First-principles data

transition-state theory on r2SCAN+rVV10 (no better than guessing on published processes) predicts that the initial uptake of tricarbonyl(trimethylenemethane)ruthenium with no inhibitor on bare Mo(110) versus amorphous SiO2 with 4.1 OH per nm² (precursor at 10 Pa) (remark: this method missed its lab check on sticking probabilities; first steps on ideal surfaces, not a film's selectivity; one patch of a glass that a learned potential made; the reference surface relaxed to a lower form; the slab has a lower form; this approach missed its lab check on selectivity; uptake on Mo(110) may be too high) has a log10(R_Mo(110)/R_SiO$_{2}$) for uptake at 150 °C of 7.6.